Calculated properties

PBEsol run on nickel substituted for cobalt at the Σ11 (113)[1-10] symmetrical tilt grain boundary in fluorite-structured CoSi2, areal solute density 1/0.94 nm⁻² (remark: not checked against measurements) finished: solute binding energy at the most stable site relative to a substitutional site in bulk CoSi2, negative if bound = 0.10 eV